compound	space group	theory	result
CsKPtP2	Cmcm	r²SCAN+rVV10 shifted to the HSE06 gap	computed absorption onset relative to the band gap 0.57 eV; absorption threshold for vertical transitions at α = 10 μm⁻¹ 2.25 eV; direct absorption coefficient at 589 nm 2.6 per μm; ideal PCE at 0.5 μm absorber thickness (direct transitions only) 19.8 %
Ca4As3	Pbam	r²SCAN+rVV10	formation energy relative to the convex hull 0.0 meV/atom; E_coh 3.96 eV atom⁻¹; crystal density 3.58 g/cc
Tm3Rh4Ge13	Pm-3n	r²SCAN	n(Ge 4p) per atom summed over filled states 2.6; centre of gravity of the occupied Ge 4p states with respect to the Fermi energy -3.66 eV
FrMgFeF6	Imma	r²SCAN+U	computed smallest direct gap 3.81 eV; computed band gap including spin-orbit coupling 3.79 eV
EuFe4P12	Im-3	r²SCAN	magnetic moment per atom 0.31 Bohr magnetons per atom
LuPt2B	P6222	r²SCAN	N(EF) 0.19 per eV per atom
Sr2Zn7	R-3m	r²SCAN	bulk modulus B0 55 GPa
Lu2Mn12P7	P-6	r²SCAN	n(Lu 5d) per atom summed over filled states 2.5; n(Lu 4f) per atom summed over filled states 14; centre of gravity of the occupied Lu 4f states with respect to the Fermi energy -4.94 eV; n(Mn 3d) per atom summed over filled states 5.8; centre of gravity of the occupied Mn 3d states with respect to the Fermi energy -2.72 eV; n(P 3p) per atom summed over filled states 4.0
Tl5PaS6	C2/m	r²SCAN+rVV10	average Bader volume per Tl atom 27.3 Å^3; average Bader volume per Pa atom 18.9 Å^3; average Bader volume per S atom 27.3 Å^3
Ti2Pd2InGa	P-6m2	r²SCAN	N(EF) 0.56 per eV per atom
Sc12C5O	C2/m	r²SCAN	plasma frequency 1.89 eV; RMS Fermi velocity 2.27 ×10⁵ m/s; ρ0 × λ 34.4 ×10⁻¹⁶ Ω m²; minimum plasma frequency 0.81 eV; Drude plasma energy (maximum over directions) 2.26 eV; product of resistivity and electron mean free path along the most favourable axis 24.5 ×10⁻¹⁶ Ω m²
Ti2RhZn	P4/mmm	r²SCAN	average partial charge on titanium by Bader partitioning 1.33 e; average partial charge on rhodium by Bader partitioning -1.81 e; average partial charge on zinc by Bader partitioning -0.84 e
MnPdTe4	C2/m	r²SCAN+rVV10	single-crystal elastic constant C44 18.4 GPa; single-crystal elastic constant C55 17.0 GPa; single-crystal elastic constant C66 31.5 GPa; single-crystal elastic constant C15 -3.6 GPa; single-crystal elastic constant C25 -4.8 GPa; single-crystal elastic constant C35 -12.2 GPa
UIr3B2	P6/mmm	r²SCAN	volume-normalised absorption cross-section of a small spherical particle in water over 400–700 nm 12 μm²/μm³; volume-normalised absorption cross-section of a small spherical particle in water over 700–1350 nm 3.7 μm²/μm³
Li2CuCoF6	P21/c	r²SCAN+U	formation energy from the elements -2.50 eV atom⁻¹
AgInBr4	P-42c	r²SCAN+rVV10	formation energy from the elements -0.76 eV atom⁻¹
Ti2NbGa	P4/mmm	r²SCAN	R at λ = 450 nm 56 %; R at λ = 550 nm 56 %; R at λ = 633 nm 53 %; R at λ = 650 nm 55 %
Mg(BH4)2	P42nm	HSE06	computed smallest direct gap 6.70 eV; computed band gap including spin-orbit coupling 6.70 eV
V2Ir9Cu	P4/mmm	r²SCAN	CIE L* 88; a* 0.00; CIELAB b* 0.00; chroma (C*ab) 0.00
EuThSi2O7	C2	r²SCAN	formation energy from the elements -3.38 eV atom⁻¹
LaCuTa2O7Cl	P4/mmm	r²SCAN+U	magnetic moment per atom 0.00 Bohr magnetons per atom
Li2MgPuSe4	P2/m	r²SCAN	formation energy relative to the convex hull 24 meV/atom; E_coh 3.78 eV atom⁻¹; crystal density 5.62 g/cc; heat of formation with spin-orbit effects included -1.509 eV atom⁻¹
Cu3NbSe3S	R3m	r²SCAN shifted to the HSE06 gap	computed absorption onset relative to the band gap 0.65 eV; absorption threshold for vertical transitions at α = 10 μm⁻¹ 3.03 eV; direct absorption coefficient at 589 nm 0.00 per μm; ideal PCE at 0.5 μm absorber thickness (direct transitions only) 4.7 %
LaRh2Si	Cmcm	r²SCAN	interband ε2 averaged over 800–2500 nm 31